Crystal & System & Theory & Remark & O 1s binding energy shift in the initial-state approximation, relative to the O mean in the pristine film [eV] & Initial-state O 1s core-level shift (CLS) from the same atom's binding energy in the pristine structure [eV] \\
\hline
amorphous InGaZnO4 & O atom (bonded to 2 Ga and 2 Zn; 3.41 Å from the defect) at an O vacancy holding one H (charge +1; as H on metal; the missing O was bonded to 2 Ga and 1 Zn; nearest metals Zn at 2.2 Å, Ga at 2.2 Å, Ga at 2.4 Å, Zn at 2.8 Å and Ga at 3.2 Å) & r2SCAN meta-GGA & not checked against measurements; a learned potential made the glass; without the cell's charged background, about 0.2 eV higher per unit of positive charge; with the core hole its sign may differ & 0.97 & 0.27 \\